First-principles data

[PBEsol] orthorhombic nickel germanide (space group Pnma), +2.25% shear strain between [100] and [010]: density of states within about 0.2 eV of the Fermi energy = 0.276 states/eV per atom, strain energy per atom = 2.516 meV per atom, stress in shear = 2.718 GPa
[r2SCAN] VCo2Ge (space group Fm-3m), at 4 GPa: density of states within about 0.2 eV of the Fermi energy = 0.681 states/eV per atom, mean Fermi velocity ⟨vF⟩ = 2.215 10⁵ m/s, DOS spin polarization near EF = 99.98 %, largest local spin magnetic moment μ_spin = 1.157 μ_B
[optB88-vdW] vanadium disilicide (space group I4/mmm), on the lattice of MoSi2: density of states within about 0.2 eV of the Fermi energy = 0.438 states/eV per atom
[r2SCAN] Mg3Sb (space group Pm-3m): density of states within about 0.2 eV of the Fermi energy = 0.382 states/eV per atom, GH = 21.37 GPa, VRH-averaged elastic modulus E = 55.61 GPa, C11 = 72.10 GPa, C12 = 33.98 GPa, C44 = 23.06 GPa